According to rev-vdW-DF2, supported In_6 cluster on bare β-phase Si3N4(0001) (unreacted with the surface) (remark: the same calculation in r2SCAN+rVV10 missed its lab check; the surface is metastable, as it has a lower form) has an energy of the heaped or upright form less the flat-lying form of 1.20 eV.
At the GGA-PBEsol level, Nb6 on θ-TaN(0001) terminated by a full NH layer in place of the next N (unreacted with the surface) (remark: the same calculation in r2SCAN+rVV10 missed its lab check; a larger cell may hold a lower, longer shape; rests on an intact structure that is metastable against reacting with the surface; an idealized termination) shows an energy of the heaped or upright form less the flat-lying form of -8.25 eV.
According to r²SCAN+rVV10, a 4-atom antimony nucleus on the surface of monolayer MoSe2 (unreacted with the surface) (remark: this method missed its lab check) has an energy of the heaped or upright form less the flat-lying form of -1.62 eV.
At the r²SCAN+rVV10 level, Mo_4/IrO2(110) (clean surface) (unreacted with the surface) (remark: this method missed its lab check; may include a change of the surface itself; rests on an intact structure that is metastable against reacting with the surface; the thin slab distorts) shows an energy of the heaped or upright form less the flat-lying form of 0.70 eV.